{"compound": "PbO (100) [Pbcm]/PtS (112) [P4_2/mmc] heterojunction", "method": "r2SCAN+rVV10 with HSE06 band edges", "valence offset (film less substrate) [eV]": -1.02, "conduction offset (film less substrate) [eV]": 0.31}